Computed values

TPSS gives C4Nb4Ti (I4/m) (under uniaxial strain of -1% in the [110] direction) a D(E) averaged from about 0.2 eV below to about 0.2 eV above E_F of 0.462 states/eV per atom.
optB88-vdW predicts that Ge2RuV5 (P-4m2) has a D(E) averaged from about 0.2 eV below to about 0.2 eV above E_F of 0.571 states/eV per atom.
MACE-MPA-0 (machine-learned potential) gives BiO6Sr3 (R-3) an incompressibility of 68 GPa.
DFT-HSE06 gives InPd3Sn2 (P-6m2) (under 1 GPa) a theoretical E_g of 0.00 eV.
DFT-HSE06 predicts that MoO6W (R3m) ((0001) in-plane biaxial strain of -1%) has a theoretical direct band gap of 3.344 eV, an E_strain of 2.343 meV per atom and an average in-plane normal stress (+ tensile, − compressive) of -2.481 GPa.
DFT-HSE06 predicts that TlCuTiTe3 (P21/m) has a theoretical direct band gap of 0.724 eV.
DFT-PBEsol predicts that As4U3 (I-43d) has a lattice constant a of 8.365 Å, a density ρ of 11.50 g cm⁻³ and an average nearest-neighbor distance ⟨d_NN⟩ of 2.861 Å. As measured, it has a = 8.51 Å (Th3P4 type, x-ray diffraction).
optB88-vdW gives antifluorite CMg2 (-2.25% biaxial (001) strain at constant perpendicular cell length) a theoretical direct band gap of 1.874 eV.
DFT-PBEsol gives MnAl (Pm-3m) a magnetic moment of 0.94 μB/atom.
HISS predicts that C30H36Br2N2O4 (P-1) (under 1.5 GPa) has a theoretical direct band gap of 3.008 eV.
DFT-r2SCAN predicts that Cu3La2PtY2 (Pmm2) (Pmm2 ordered phase, 25% dissimilar pairs) has a lattice constant a of 3.848 Å, a b lattice parameter of 4.510 Å, a length of lattice vector c of 10.82 Å, a density ρ of 7.442 g cm⁻³ and an average nearest-neighbor distance ⟨d_NN⟩ of 2.854 Å.
DFT-PBEsol gives Mg2MoO5 (Cmcm) a mean atomic volume of 11.9 Å³/atom.
DFT (LDA) predicts that CdSe2Te2Zn3 (R3m) (remark: doubtful: it includes the strain energy of another functional's geometry) has an E_form of -0.23 eV/atom.
AM05 gives FeCo3Ni2 (Cmmm) (remark: doubtful: it includes the strain energy of another functional's geometry) an E_form of 0.01 eV/atom.
HSE06+D3 predicts that C2H4P4 (Cc) (under 1.5 GPa) has a mean atomic volume of 14.8 Å³/atom.
r2SCAN+D3(BJ) gives CH3SiNO (Pnma) (-2% biaxial strain in the (001) plane) a mean atomic volume of 11.8 Å³/atom.